| Crystal | System | Theory | Remark | Thermodynamic transition level ε(+2/+1) relative to the 4H-SiC valence band maximum [eV] | E_C − ε(+2/+1) of 4H-SiC [eV] | Defect level (+2/+1) above E_V of a-SiO₂ [eV] | CTL (+2/+1) depth below the a-SiO₂ CBM [eV] | Thermodynamic transition level ε(+1/0) relative to the 4H-SiC valence band maximum [eV] | E_C − ε(+1/0) of 4H-SiC [eV] |
|---|---|---|---|---|---|---|---|---|---|
| interstitial C near the interface of SiO2 on 4H-SiC(1-100) | 5.7 Å into the amorphous SiO2 from interface 1, bonded to 1 O + 1 Si at charge +2, bonded to 1 O + 2 Si at charge -2 | HSE06 | one site in one model; a metastable level; includes a wider rearrangement of the stack; this method missed its lab check | 0.45 | 2.69 | 2.75 | 4.73 | 0.39 | 2.75 |